{"formula": "theta-aluminum(III) oxide", "sg": "C2/m", "case": "defect pair of a H interstitial defect and a F dopant on an O site, charge -1, spin 1/2, on the O site with 3 Al at a mean 1.83 Å, about C1 symmetry, nucleus: Al with 3 O at 1.76 to 1.80 Å and 1 F at 1.93 Å, with the most spin", "xc": "DD-PBE0 on HSE06 geometries", "remark": "this charge is never the stable one; the isotropic part lacks core polarization", "isotropic component of the aluminum-27 hyperfine interaction [MHz]": 675, "axial part b of the aluminum-27 hyperfine interaction (A∥ = A_iso + 2b) [MHz]": 29.8}
{"formula": "intermediate in HF-assisted hydrolysis of the Si-O bond of Si(OSiH3)3-OH, a SiO2 cluster model, in aqueous solution", "case": "3 further explicit waters, etchant at 1 mol/L, associative path; at this point: adduct", "xc": "ωB97M-V/SMD//B3LYP-D4", "Si-O Wiberg bond order (bond to the leaving group)": 0.34, "IAO charge on the central Si atom [e]": 1.88, "IAO charge on the leaving O [e]": -0.70}
{"formula": "oxygen vacancy near the interface between amorphous Al2O3 and ZnO(11-20)", "case": "distance from interface 2 into ZnO = 3.9 Å, 4 bonds to Zn", "xc": "HISS", "remark": "one site in one model; the same calculation in HSE06 missed its lab check", "E(+2/0) − E_V, with E_V of ZnO [eV]": 2.31}
{"formula": "m-hafnium(IV) oxide", "case": "defect pair of a vacancy on the O sublattice and a Sc dopant on a Hf site, O site, CN = 4 (Hf), d_avg = 2.20 Å, M = 0 μB (q = -1), 1 μB (q = -2)", "xc": "HISS", "remark": "the pair isn't bound at some charges; from an extrapolated curve; such values missed their lab check", "lattice relaxation energy in charge state -2, starting from the relaxed structure of charge state -1 [eV]": 0.74, "S_HR in charge state -2, from the geometry of charge state -1": 19}
{"formula": "product complex of the gas-phase abstraction Co(acac)2 + NH2 → Co(CH3C(O)CHC(CH2)O)(acac) + NH3", "case": "quintet; acac: acetylacetonate", "xc": "r2SCAN-D4//ωB97X-D3(BJ)", "remark": "not checked against measurements", "enthalpy relative to the separated reactants at 298 K [kJ mol⁻¹]": -92.2}
{"formula": "pyridine adsorbed on GaN(10-10), with one F on each top Ga and one H on each top N", "case": "coverage 1.01 × 10¹⁴ cm⁻², molecular state", "xc": "r2SCAN+rVV10", "adsorbate net charge from Bader analysis [e]": 0.08, "E_vac(after adsorption) − E_vac(before adsorption) [eV]": -1.19}
{"formula": "reactant complex of the gas-phase abstraction Cu(hfac)(vtms) + H → Cu(Si(CH2)(CH3)2(CHCH2))(hfac) + H2", "case": "doublet; hfac: hexafluoroacetylacetonate, vtms: vinyltrimethylsilane, SiC5H12", "xc": "PBE0-D3(BJ)//ωB97X-D3(BJ)", "remark": "not checked against measurements", "enthalpy relative to the separated reactants at 298 K [kJ mol⁻¹]": -46.7}
{"formula": "amorphous GeS2", "case": "reaction Ge-S + H2 → Ge-H + H-S of one molecule with one Ge-S bond, at one 2.26 Å bond picked as typical, with the attacked Ge bonded to 4 S, and the leaving S to 2 Ge at an angle of 82° to the bond", "xc": "r2SCAN+rVV10", "remark": "this method missed its lab check on reaction energies; a learned potential made the glass", "Gibbs free energy of reaction at 25 °C with each gas at 1 bar [eV]": 0.77, "Gibbs free energy of reaction at 400 °C with each gas at 1 bar [eV]": 1.22, "Gibbs free energy of reaction at 900 °C with each gas at 1 bar [eV]": 1.81}
{"formula": "a-In-Ga-O (cation ratio In:Ga = 2:1)", "case": "In atom (neighbours O at 2.09, 2.14, 2.14, 2.19, 2.30 and 2.49 Å; nearest metal Ga at 3.25 Å; 2.03 Å from the defect) at an O vacancy (charge +2; the missing O was bonded to 2 In and 1 Ga; nearest metals In at 2.0 Å, In at 2.1 Å, Ga at 2.4 Å, In at 2.9 Å and Ga at 3.4 Å)", "xc": "r2SCAN ΔSCF", "remark": "not checked against measurements; a learned potential made the glass; includes a lasting rearrangement of the glass; without the cell's charged background, about 0.2 eV higher per unit of positive charge", "In 3d binding energy relative to the average for indium in the defect-free film [eV]": 0.08}
{"formula": "4H-SiC", "sg": "P63mc", "case": "F on C's site next to vanadium (V, which isn't a vacancy) on Si's site, 4H polytype, charge +1, spin 3/2, on the hexagonal site of C and the quasi-cubic site of Si, about C1 symmetry, nucleus: Si with 4 C at 1.85 to 1.89 Å, 3.16 Å from the atom with the most spin", "xc": "PBEsol on HSE06 geometries", "remark": "this charge is never the stable one; a state with opposed spins is lower; the ground state is unsure; the isotropic part lacks core polarization", "Fermi-contact hyperfine coupling a for silicon-29 [MHz]": -13.2, "b(²⁹Si) (A∥ = a + 2b) [MHz]": -0.74}
{"formula": "interstitial Cl near the a-Al2O3/a-InGa3Zn2O8 interface", "case": "site 1.3 Å deep on the a-InGa3Zn2O8 side of interface 2, coordination 1 Ga + 1 In + 1 Zn for q = +1, 1 Ga + 1 Zn for q = -1", "xc": "HSE06", "remark": "one site in one model; a metastable level; includes a wider rearrangement of the stack; the defect moves or rebonds away from this site; this method missed its lab check", "Fermi level above the amorphous InGa3Zn2O8 VBM at which charge states 0 and -1 have equal formation energy [eV]": 1.17, "conduction band minimum of amorphous InGa3Zn2O8 minus the (0/-1) charge transition level [eV]": 1.69, "Fermi level above the amorphous Al2O3 VBM at which charge states 0 and -1 have equal formation energy [eV]": 0.78, "conduction band minimum of amorphous Al2O3 minus the (0/-1) charge transition level [eV]": 4.65}
{"formula": "decomposition of SiH3CH3* to CH3* + SiH3* on Cp-covered Co/Si-terminated CoSi(100) at 1.9 Cp/nm²", "case": "in-plane cell area 1.56 nm²", "xc": "optB88-vdW//rev-vdW-DF2", "remark": "the same calculation in rev-vdW-DF2 missed its lab check on clean surfaces' barriers; it may split as it lands", "activation energy from the adsorbed reactant [eV]": 1.11}
{"formula": "wurtzite zinc monoxide", "sg": "P6_3mc", "case": "defect pair of a Na dopant on a Zn site and a N dopant on an O site, charge +2, spin 1, about C1 symmetry, nucleus: O with 4 Zn at 1.93 to 1.98 Å, 3.15 Å from the atom with the most spin", "xc": "r2SCAN on HSE06 geometries", "¹⁷O nuclear quadrupole coupling e²Qq/h [MHz]": -0.48, "net spin within the atom's Voronoi cell [electrons]": 0.018}
{"formula": "a shorted capacitor of polar (Pca21) Hf0.5Zr0.5O2 (001) between RuAl(110) electrodes", "case": "8 cation planes thick, ordered alloy, CsCl-type RuAl strained to fit the film, abrupt single-domain model, polarization counted from cubic fluorite, with 1/2 O removed and 1/2 F added for each outermost cation at its top interface, polarized toward the top interface", "xc": "TASK on r2SCAN+rVV10 geometries", "remark": "not checked against measurements", "top-interface n-type SBH change from its stoichiometric value [eV]": 0.61}
{"formula": "ceria (ceric oxide)", "case": "Ir dopant on a Ce site", "xc": "HSE06", "remark": "this charge state isn't settled", "shortest Ir–O bond length, q = +2 [Å]": 1.82, "magnitude of the Ir displacement from its lattice site for defect charge +2 [Å]": 0.30, "shortest Ir–O bond length, q = +1 [Å]": 2.15, "magnitude of the Ir displacement from its lattice site for defect charge +1 [Å]": 0.00, "shortest Ir–O bond length, q = 0 [Å]": 2.08, "magnitude of the Ir displacement from its lattice site for defect charge 0 [Å]": 0.00}
{"formula": "a single Zr adatom on Pt(100)", "xc": "transition-state theory on RPBE with r2SCAN+rVV10's prefactor", "remark": "the same calculation in r2SCAN+rVV10 missed its lab check on barriers", "rate constant k_hop(25 °C) per path, easiest direction [s⁻¹]": 3.9e-11, "rate constant k_hop(100 °C) per path, easiest direction [s⁻¹]": 1.6e-06, "rate constant k_hop(250 °C) per path, easiest direction [s⁻¹]": 0.27, "rate constant k_hop(400 °C) per path, easiest direction [s⁻¹]": 220}